{"formula": "KPt2Se3", "sg": "R-3m, rhombohedral", "xc": "r2SCAN with the gap of HSE06, with independent particles", "193 nm k value of the film": 1.65, "193 nm refractive index (RI) of the film": 2.27}
{"formula": "AgIn5", "sg": "P4/mmm, tetragonal", "xc": "r2SCAN, with independent particles", "193 nm k value of the film": 1.66, "193 nm refractive index (RI) of the film": 0.26}